* Nb$_4$GaB [Cmcm]: r2SCAN bulk modulus 195 GPa
* TiWB [Cmcm], (111) surface: the study of adsorption in HSE06 (starting from r2SCAN's structures) adsorption energy of CO by HSE06 -2.707 eV
* cubic Co$_2$NbSn: r2SCAN density 9.36 g/cm³, energy above competing phases 95 meV/atom, cohesive energy 4.92 eV/atom, states at Fermi level 0.35 per eV per atom [experimental value: density 9.43 g/cm³ (AlCu2Mn type, X-ray density)]
* Zr$_5$C$_4$ [R$\bar{3}$m]: r2SCAN (remark: the magnetic order is undecided) largest atomic moment 0.06 μB, magnetisation 0.03 T, size of the spin polarisation at Fermi level 29 %
* In3AsS2 [Immm]: r2SCAN density 5.96 g/cm³, energy above competing phases 109 meV/atom, cohesive energy 3.14 eV/atom, states at Fermi level 0.25 per eV per atom
* cinnabar-type mercury(II) selenide [P3$_2$21], Cu$_{\mathrm{Hg}}$ center: r2SCAN+rVV10, against HSE06's band edges defect's acceptor level, above the valence-band top 0.69 eV, defect's deepest level, from the nearer band edge 0.69 eV
* Ba$_{11}$In$_6$O$_3$ [I4/mcm]: r2SCAN+rVV10 elongation of the equilibrium shape 1, flatness of the equilibrium shape 1.07, share of the equilibrium shape on its main form of face 22 %, mean surface energy of the equilibrium shape 0.674 J/m², formation energy of a 5 nm particle -1.074 eV per atom, sphericity of the equilibrium shape 0.97
* ordered In$_{0.125}$Ga$_{0.875}$Sb [F$\bar{4}$3m], N$_{\mathrm{i}}$ center: r2SCAN+rVV10 binding energy of one added N atom -2.78 eV, volume that one added N atom takes up 23.3 Å³, change of the cell's net moment with one N atom added 0.00 μB
* ZrTi$_2$O [Cmmm]: the RPA on formation and cohesion (on r2SCAN's orbitals) (remark: from hcp Zr and hcp Ti) formation energy by the RPA -1.51 eV per atom
* PtGa$_{15}$Se$_{40}$ [P1]: r2SCAN+rVV10 density 5.10 g/cm³, energy above competing phases 51 meV/atom, cohesive energy 3.29 eV/atom
* Li$_2$SrSe$_2$ [P$\bar{3}$m1]: r2SCAN binding energy of a hydrogen-like donor 249.1 meV, orbital radius of a hydrogen-like donor 3.3 Å, static permittivity that screens a point charge 8.9
* Sr$_3$Sc$_2$O$_6$ [I4/mmm], neutral V$_{\mathrm{O}}$ center: r2SCAN change of the net moment by a vacancy 0.00 μB
* MgZr$_4$N [C2/c], (100) facet: r2SCAN adsorption energy of H by r2SCAN -1.18 eV
* Cd$_8$Be$_8$O$_{15}$Se [C2]: r2SCANh volume 10.8 Å³/atom
* TlSr$_7$Mg$_{16}$O$_{24}$ [Fmmm]: r2SCAN density 4.50 g/cm³, energy above competing phases 96 meV/atom, cohesive energy 5.08 eV/atom
* La$_2$Pd$_5$Cu$_5$ [Cmmm]: r2SCAN formation energy -0.49 eV/atom
* TiMoS3 [P21/m], (10-1) surface: r2SCAN surface energy 0.23 J/m2
* V$_4$Ni$_2$N [Fd$\bar{3}$m], (100) facet: r2SCAN surface energy 3.09 J/m2
* SrPt$_2$Al$_3$ [C2/m]: r2SCAN magnetic moment 0.00 μB/atom
* Ca3PtBi2 [Pnma]: r2SCAN density 6.97 g/cm³, energy above competing phases 16 meV/atom, cohesive energy 3.75 eV/atom, states at Fermi level 0.03 per eV per atom
* RbNaO [P4/nmm]: HSE06 calculated band gap 3.81 eV
* Ni$_{15}$Ti$_4$O$_{24}$ [P$\bar{3}$m1]: r2SCAN+U density 5.57 g/cm³, energy above competing phases -4 meV/atom
* CuP$_{10}$ [P$\bar{1}$]: r2SCAN+rVV10 formation energy -0.07 eV/atom
* W$_{11}$Al$_4$ [P$\bar{1}$], (01$\bar{1}$) facet: r2SCAN surface energy 3.03 J/m2